r2SCAN on r2SCAN+rVV10 geometries gives a surface Hf atom (bonded to 6 O, and to O of the adsorbate; 1.8 Å below the adsorbate-free surface's top heavy atom) beside intact adsorbed tBuCOOH on surface-hydroxylated m-HfO2(-111) (2.3 OH_t and 2.3 OH_br per nm²) (coverage 0.76 per nm²) (remark: at best metastable, as a reacted form is lower) an initial-state Bader charge of Hf (no core hole) of 2.69 e and a final-state partial charge on Hf from Bader analysis, including the charge of the core hole of 2.83 e.
r2SCAN on r2SCAN+rVV10 geometries predicts that a Hf atom (bonded to 4 Cl, and to O of the surface) of intact adsorbed HfCl4 on (101) surface of α-cristobalite SiO2 bearing 2.4 trimethylsiloxy and 2.4 OH groups per square nanometer (coverage 0.61 per nm²) (remark: one of several forms of this termination) has an initial-state Bader charge of Hf (no core hole) of 2.39 e, a final-state partial charge on Hf from Bader analysis, including the charge of the core hole of 2.40 e and a change in adsorbate Bader electron population from the ground state to the core-hole state (overestimates electron transfer) of 0.19.
r²SCAN gives the W–N complex (W_Hf–N_O) in HfZrO4 [Pc] (polar orthorhombic phase, Hf and Zr in alternate (001) planes, charge +1, on the O site with 2 Hf at 2.04 to 2.13 Å and 1 Zr at 2.17 Å, atom: Hf with 6 O at 2.03 to 2.24 Å and 1 N at 2.30 Å, 2.3 Å from the defect) a ground-state partial charge on hafnium from Bader analysis of 2.64 e and a Hf Bader charge variation ΔQ with respect to the perfect lattice of -0.02 e.